First-principles data

formula & case & method & remark & result \\
\hline
α-cristobalite SiO2(101) with 4.9 single silanols per nm² & etch step (*O)3SiF + HCl(g) → (*O)2SiClF + *OH (HCl breaking the Si-O back bond), 1.63 nm² cell & transition-state theory on r²SCAN+rVV10 & this method missed its lab check on barriers & log10 of the rate of crossing the barrier in s⁻¹ (from the gas at 1 Torr, per free site, 25 °C) -17.5; log10 of the rate of crossing the barrier in s⁻¹ (from the gas at 1 Torr, per free site, 250 °C) -9.0; log10 of the rate of crossing the barrier in s⁻¹ (from the gas at 1 Torr, per free site, 600 °C) -4.5; log10 of the rate constant of crossing the barrier in s⁻¹ (from the adsorbed state, 25 °C) -15.2; log10 of the rate constant of crossing the barrier in s⁻¹ (from the adsorbed state, 250 °C) -3.6; log10 of the rate constant of crossing the barrier in s⁻¹ (from the adsorbed state, 600 °C) 2.6 \\
clean Si(001)-2×1 with −1.5% in-plane biaxial strain & reaction PH3(g) → PH2* + H* (dissociative adsorption) at the two atoms of one dimer (bare Si and bare Si), surface cell area 2.29 nm² & transition-state theory on HSE06-D3(BJ)//r²SCAN+rVV10 & r2SCAN+rVV10 missed its lab check on barriers & log10 of the rate of crossing the barrier in s⁻¹ (from the gas at 1 Torr, per free site, 1000 °C) 4.7; log10 of the rate constant of crossing the barrier in s⁻¹ (from the adsorbed state, 400 °C) 6.8; log10 of the rate constant of crossing the barrier in s⁻¹ (from the adsorbed state, 600 °C) 8.2; log10 of the rate constant of crossing the barrier in s⁻¹ (from the adsorbed state, 800 °C) 9.0; log10 of the rate constant of crossing the barrier in s⁻¹ (from the adsorbed state, 1000 °C) 9.6 \\